amorphous InGaZnO4 of low density (4.75 g/cm³), O atom (bonded to 2 In and 1 Zn at 1.89 to 2.11 Å), defect-free, quenched sample 8
functional: r2SCAN meta-GGA
remark: such values missed their lab check; a learned potential made the glass
quadrupole coupling C_Q of ¹⁷O: 4.43 MHz
field-gradient asymmetry η: 0.04